formula; system; functional; remark; d_min(F_ads-In_surf) [Å]; d_min(Si_ads-O_surf) [Å]; d_min(Si_ads-F_surf) [Å]; maximum change in Si–F bond length upon adsorption [Å]
SiF4 on a fluorinated bixbyite In2O3(111) slab with 3.4 F in bridging sites per nm²; undissociated, 0.56 molecules/nm²; r²SCAN+rVV10; a bond of the surface opens; 2.18; 1.88; 1.74; 0.158